Simulation summary

According to r²SCAN on r²SCAN+rVV10 geometries, V_O at the 180° (010) domain wall in orthorhombic Pca2_1 HfO<sub>2</sub> (with the tetragonal pattern kept and the polar layers in register, at -1% biaxial strain across the polar axis, charge 0, defect at (0.25, 0.25, 0.25) of the non-polar parent's cell, 4-fold O site, one defect per 53 Å² of wall) (remark: not checked against measurements) has a binding energy to the wall (positive if they attract) of -0.002 eV and a size of its energy difference between the two domains of 0.001 eV.